First-principles data

Fe_i in 4H-SiC (P63mc, no. 186) (4H polytype, charge 0, spin 1, about C3v symmetry, nucleus: Si with 4 C at 1.87 to 1.94 Å and 1 Fe at 2.33 Å, 2.33 Å from the atom with the most spin, mean of 3 alike) was studied in PBEsol on HSE06 geometries, where its integrated spin magnetization in the atom's Voronoi volume equals 0.005 electrons.
Within HSE06 hybrid DFT, the Al_Si-Ga_Si complex in diamond cubic Si (Fd-3m, no. 227) (charge -1, spin 1/2, about C3v symmetry, nucleus: Si with 4 Si at 2.35 to 2.36 Å, 7.85 Å from the atom with the most spin, mean of 3 alike) is found to have an integrated spin magnetization in the atom's Voronoi volume of 0.010 electrons, a N_s↑ − N_s↓ in the atom's PAW sphere of 0.001 electrons and a net p-electron spin within the atom's projector augmented-wave sphere of 0.004 electrons.
The O_i-O_i complex in beta-Si3N4 (P63/m, no. 176) (charge -1, spin 1/2, about C1 symmetry, nucleus: Si with 1 O at 1.59 Å and 3 N at 1.69 to 1.71 Å, 1.71 Å from the atom with the most spin) was studied in HSE06 hybrid DFT, where its integrated spin magnetization in the atom's Voronoi volume equals -0.001 electrons, its N_s↑ − N_s↓ in the atom's PAW sphere equals -0.003 electrons, its net p-electron spin within the atom's projector augmented-wave sphere equals -0.004 electrons and its integrated d spin density inside the atomic PAW sphere equals 0.006 electrons.
Interstitial Si in zinc-blende SiGe (F-43m) (an ordered alloy, charge +1, spin 1/2, about C1 symmetry, nucleus: Ge with 5 Si at 2.39 to 2.76 Å and 2 Ge at 2.49 to 2.77 Å, part of the defect, 2.39 Å from the atom with the most spin) was studied in DD-PBE0 on HSE06 geometries (remark: this charge is never the stable one; sensitive to the k-mesh), where its integrated spin magnetization in the atom's Voronoi volume equals 0.057 electrons.
Within DD-PBE0 on HSE06 geometries, Cu_Si in sinoite (Si2N2O) (charge +1, spin 2, about C1 symmetry, nucleus: Cu with 1 O at 1.78 Å and 3 N at 1.85 to 1.97 Å, part of the defect and with the most spin) is found to have an integrated spin magnetization in the atom's Voronoi volume of 0.888 electrons.
Y on Al's site in α-Al2O3 (R-3c) (charge +1, spin 1/2, about C1 symmetry, nucleus: Y with 8 O at 2.06 to 3.07 Å, part of the defect, 4.19 Å from the atom with the most spin) was studied in HSE06 hybrid DFT, where its integrated spin magnetization in the atom's Voronoi volume equals 0.007 electrons, its N_s↑ − N_s↓ in the atom's PAW sphere equals 0.001 electrons, its net p-electron spin within the atom's projector augmented-wave sphere equals 0.013 electrons, its integrated d spin density inside the atomic PAW sphere equals 0.007 electrons and its f-orbital spin population in the atom's PAW sphere equals 0.003 electrons.
Within PBEsol on HSE06 geometries, La_Zr in ZrHfO4 (Pc, no. 7) (polar orthorhombic phase, Hf and Zr in alternate (001) planes, charge 0, spin 1/2, about C1 symmetry, nucleus: Hf with 7 O at 2.01 to 2.34 Å, 2.08 Å from the atom with the most spin) (remark: a lower, rearranged state exists) is found to have an integrated spin magnetization in the atom's Voronoi volume of -0.007 electrons.
Cu_Ti in anatase (TiO2) (charge 0, spin 3/2, about C2v symmetry, nucleus: Ti with 6 O at 1.88 to 1.98 Å, 3.75 Å from the atom with the most spin, mean of 2 alike) was studied in HSE06 hybrid DFT (remark: a lower, rearranged state exists), where its integrated spin magnetization in the atom's Voronoi volume equals 0.015 electrons, its N_s↑ − N_s↓ in the atom's PAW sphere equals 0.001 electrons, its net p-electron spin within the atom's projector augmented-wave sphere equals 0.003 electrons and its integrated d spin density inside the atomic PAW sphere equals 0.015 electrons.
Zr_i in monoclinic ZrO2 (charge +1, spin 1/2, about C1 symmetry, nucleus: Zr with 7 O at 2.13 to 2.29 Å and 1 Zr at 2.76 Å, 2.76 Å from the atom with the most spin) was studied in DD-PBE0 on HSE06 geometries, where its integrated spin magnetization in the atom's Voronoi volume equals 0.286 electrons.
A vanadium substitutional on Si in alpha-quartz SiO2 (P3221, no. 154) (charge -1, spin 1, about C2 symmetry, nucleus: Si with 4 O at 1.61 to 1.62 Å, 4.39 Å from the atom with the most spin, mean of 2 alike) was studied in PBEsol on HSE06 geometries, where its integrated spin magnetization in the atom's Voronoi volume equals 0.000 electrons.
Within DD-PBE0 on HSE06 geometries, N_O in ferroelectric orthorhombic HfO2 (charge +2, spin 1/2, on the O site with 3 Hf at a mean 2.10 Å, about C1 symmetry, nucleus: Hf with 7 O at 2.08 to 2.28 Å, 3.08 Å from the atom with the most spin) (remark: the electron may be partly the host's own) is found to have an integrated spin magnetization in the atom's Voronoi volume of 0.008 electrons.
Within r2SCAN on HSE06 geometries, the Al_Sn-Va_O complex in rutile SnO2 (charge +2, spin 1/2, about Cs symmetry, nucleus: Sn with 6 O at 2.02 to 2.24 Å, 2.24 Å from the atom with the most spin) is found to have an integrated spin magnetization in the atom's Voronoi volume of -0.007 electrons.
O_C in C (Fd-3m, no. 227) (charge -1, spin 1/2, about Cs symmetry, nucleus: C with 4 C at 1.47 to 1.55 Å, 1.47 Å from the atom with the most spin, mean of 2 alike) was studied in r2SCAN on HSE06 geometries, where its integrated spin magnetization in the atom's Voronoi volume equals -0.008 electrons.
Within HSE06 hybrid DFT, Va_O in zircon-type HfSiO4 (charge -3, spin 1/2, about Cs symmetry, nucleus: Hf with 6 O at 2.20 to 2.74 Å, 1 Si at 2.53 Å and 1 Hf at 3.06 Å, with the most spin) (remark: the state is in doubt) is found to have an integrated spin magnetization in the atom's Voronoi volume of 0.363 electrons, a N_s↑ − N_s↓ in the atom's PAW sphere of 0.001 electrons, a net p-electron spin within the atom's projector augmented-wave sphere of 0.006 electrons and an integrated d spin density inside the atomic PAW sphere of 0.254 electrons.
The H_i-O_i complex in hexagonal La2O3 (P-3m1, no. 164) (charge 0, spin 1/2, about Cs symmetry, nucleus: La with 7 O at 2.29 to 2.96 Å and 1 H at 2.81 Å, 4.1 Å from the atom with the most spin) was studied in DD-PBE0 on HSE06 geometries (remark: this charge is never the stable one), where its integrated spin magnetization in the atom's Voronoi volume equals 0.018 electrons.
Va_P in zincblende GaP (charge +2, spin 1/2, about C3v symmetry, nucleus: P with 4 Ga at 2.35 to 2.36 Å, 5.77 Å from the atom with the most spin, mean of 3 alike) was studied in PBEsol on HSE06 geometries (remark: this charge is never the stable one), where its integrated spin magnetization in the atom's Voronoi volume equals 0.008 electrons.